According to DFT (r2SCAN), Rb₂RhF₅ (P4/mmm) has an average QTAIM atomic volume of Rb of 25.4 Å3, an average QTAIM atomic volume of Rh of 11.5 Å3 and an average QTAIM atomic volume of F of 15.2 Å3.